When the (110) surface of ThSi2-type YSi2 [I41/amd] (13.8 Å film) is calculated with DFT-r2SCAN, the E_surf is 0.8 J m⁻².
We ran DFT-PBEsol on I substituting for Te in Pd6SnTe2 [P-62m] (1 in 6) and found that its DOS within ~0.4 eV of EF is 0.421 states/eV per atom.
We ran SevenNet-0 (machine-learned potential) on Pd_Ni (site 2 of 3) in Pt5Ni7 [#12] (1/21 substitution) and found that its substitution energy is 0.0 eV.
When the (11-20) surface of Ga2Al2N3P [R3m] (8.2 Å film) is calculated with DFT-HSE06 (remark: doubtful: it includes the strain energy of another functional's geometry), the E_surf is 0.9 J m⁻².
We ran DFT-PBEsol on Pb2TiSnO6 [#123] and found that its atomic volume is 13 Å³ per atom.
When Au_Ag in Ag2HgSnSe2Te2 [#5] (1/8 substitution) is calculated with DFT (LDA) (remark: doubtful: it includes the strain energy of another functional's geometry), the substitution energy is 0.5 eV.
We ran DFT-HSE06 on Zr3RuZn2 [P4/mmm] and found that its bulk elastic modulus is 135 GPa.
When Ba_K (site 1 of 2) in K3Ta2PbO9 [#164] (1/6 substitution) is calculated with r²SCAN-L (remark: doubtful: it includes the strain energy of another functional's geometry), the substitution energy is -4.5 eV.